DFT results

dissociation of adsorbed CCHCH2CO into adsorbed CCHCHCO and H on Ru(0001) / harmonic transition-state theory on r²SCAN+rVV10//rev-vdW-DF2 (remark: the same calculation in rev-vdW-DF2 missed its lab check on barriers) / log10(kf/s⁻¹) at 200 °C: 11.6 / log10(kf/s⁻¹) at 300 °C: 11.8 / log10(kf/s⁻¹) at 400 °C: 11.9 / log10 kb (s⁻¹ per site, unit coverages) at 300 °C: 6.2
surface reaction H2O(ads) + Br(ads) → HBr(ads) + OH(ads) on Mo(321) / harmonic transition-state theory on RPBE//rev-vdW-DF2 / base-10 logarithm of the per-site forward rate constant in s⁻¹ at 200 °C and unit coverages: 0.4 / base-10 logarithm of the per-site forward rate constant in s⁻¹ at 300 °C and unit coverages: 2.4 / base-10 logarithm of the per-site forward rate constant in s⁻¹ at 400 °C and unit coverages: 3.8 / log10 kb (s⁻¹ per site, unit coverages) at 300 °C: 11.4
dissociation of adsorbed CHNH2 into adsorbed CNH2 and H on Rh(111) / harmonic transition-state theory on RPBE//rev-vdW-DF2 / log10(kf/s⁻¹) at 200 °C: 11.4 / log10(kf/s⁻¹) at 300 °C: 11.9 / log10(kf/s⁻¹) at 400 °C: 12.2 / log10 kb (s⁻¹ per site, unit coverages) at 300 °C: 4.4